Crystal	Symmetry	Theory	States at the Fermi level [per eV per atom]
TaW2Se2S4	P3m1	r²SCAN+rVV10	0.13
CaGaAl	Pnma	r²SCAN	0.24
FeNi5	Amm2	r²SCAN	1.05
Ba3Ga2As4	C2/m	r²SCAN+rVV10	0.046
Co2Ta9S6	P-62m	r²SCAN	0.37
LuGa2	Imma	r²SCAN	0.43
Ca6MgNi	R-3m	r²SCAN	0.64
Ba5Ca2Nb3O15	I4/m	r²SCAN	0.30
Ca2YCu4Ge4	Immm	r²SCAN	0.40
ScAg2	Cmcm	r²SCAN	0.51
Pd2Pt3Ge2	C2/m	r²SCAN	0.36
InBi	P63/m	r²SCAN+rVV10	0.52